When the Ge₃Si(100) surface (space group P-4m2) (H-passivated thin film, t = 13.9 Å) is calculated with PET-OMat-S (machine-learned potential), the surface energy referenced to the bulk and molecular H₂ is 0.209 J m⁻².
When the (10-10) surface plane of lonsdaleite (carbon) (H-passivated thin film, t = 17.4 Å) is calculated with revPBE (remark: doubtful: it includes the strain energy of another functional's geometry), the surface energy referenced to the bulk and molecular H₂ is -0.588 J m⁻².
When the 2H-carborundum(10-10) surface (H-passivated thin film, t = 13.3 Å) is calculated with PBE (remark: doubtful: it includes the strain energy of another functional's geometry), the surface energy referenced to the bulk and molecular H₂ is -0.071 J m⁻².
We ran PET-MAD-S 1.6 (machine-learned potential) on the SnSi₃(100) surface (space group Pmma) (H-passivated thin film, t = 8.0 Å) and found that its surface energy referenced to the bulk and molecular H₂ is 0.235 J m⁻².
When the SiSn(100) surface (space group Ama2) (H-passivated thin film, t = 8.4 Å) is calculated with PET-OMat-S (machine-learned potential), the surface energy referenced to the bulk and molecular H₂ is 0.065 J m⁻².
When the Ge₂Si(100) surface (space group I-4m2) (H-passivated thin film, t = 8.0 Å) is calculated with SCAN (remark: doubtful: it includes the strain energy of another functional's geometry), the surface energy referenced to the bulk and molecular H₂ is 0.276 J m⁻².
When the zinc-blende tin monocarbide(110) surface (space group F-43m) (H-passivated thin film, t = 5.3 Å) is calculated with MACE-MPA-0 (machine-learned potential), the surface energy referenced to the bulk and molecular H₂ is -0.578 J m⁻².
We ran LDA on the (110) surface of SnGe (space group F-43m) (6.5 Å film, hydrogen-capped) and found that its surface energy referenced to the bulk and molecular H₂ is 0.260 J m⁻².
We ran PBE on the SiGe(11-20) surface (space group R3m) (H-passivated thin film, t = 9.9 Å) and found that its surface energy referenced to the bulk and molecular H₂ is 0.237 J m⁻².
We ran PBEsol on the (111) surface plane of gray tin (elemental tin) (H-passivated thin film, t = 3.8 Å) and found that its surface energy referenced to the bulk and molecular H₂ is 0.357 J m⁻².
We ran BLYP on the (110) surface of Ge (space group Ia-3) (9.8 Å film, hydrogen-capped) (remark: doubtful: it includes the strain energy of another functional's geometry) and found that its surface energy referenced to the bulk and molecular H₂ is 0.330 J m⁻².
When the c-elemental silicon(001) surface (H-passivated thin film, t = 10.9 Å) is calculated with LDA, the surface energy referenced to the bulk and molecular H₂ is 0.167 J m⁻².
We ran PBEsol on the Ge₃Sn(11-20) surface (space group P3m1) (H-passivated thin film, t = 6.2 Å) and found that its surface energy referenced to the bulk and molecular H₂ is 0.327 J m⁻².
When the Si₅C(100) surface (space group I-4m2) (H-passivated thin film, t = 5.3 Å) is calculated with PBEsol, the surface energy referenced to the bulk and molecular H₂ is -0.217 J m⁻².
We ran PBEsol on the (010) surface of SnSi5 (space group Imm2) (11.9 Å film, hydrogen-capped) and found that its surface energy referenced to the bulk and molecular H₂ is 0.185 J m⁻².
We ran PBE on the (11-20) surface of SnSiGe2 (space group R3m) (8.3 Å film, hydrogen-capped) and found that its surface energy referenced to the bulk and molecular H₂ is 0.236 J m⁻².
We ran PET-MAD-S 1.6 (machine-learned potential) on the GeSi₃(010) surface (space group Imm2) (H-passivated thin film, t = 12.8 Å) and found that its surface energy referenced to the bulk and molecular H₂ is 0.266 J m⁻².
We ran PET-MAD-S 1.6 (machine-learned potential) on the Si₂GeSn(11-20) surface (space group R3m) (H-passivated thin film, t = 4.1 Å) and found that its surface energy referenced to the bulk and molecular H₂ is 0.277 J m⁻².
We ran PBE on the Si₃GeSn₂(010) surface (space group Cm) (H-passivated thin film, t = 4.1 Å) and found that its surface energy referenced to the bulk and molecular H₂ is 0.206 J m⁻².
When the (100) surface of Ge4Si (space group C2/m) (5.7 Å film, hydrogen-capped) is calculated with SevenNet-l3i5 (machine-learned potential) (remark: doubtful: the cell's symmetry or starting geometry may have kept it from a lower structure), the surface energy referenced to the bulk and molecular H₂ is 0.513 J m⁻².
We ran PBE on the SnSi₂Ge₃(100) surface (space group Pmn2₁) (H-passivated thin film, t = 8.2 Å) and found that its surface energy referenced to the bulk and molecular H₂ is 0.247 J m⁻².
We ran PBE on the SnSi₂(110) surface (space group Imma) (H-passivated thin film, t = 9.7 Å) and found that its surface energy referenced to the bulk and molecular H₂ is 0.130 J m⁻².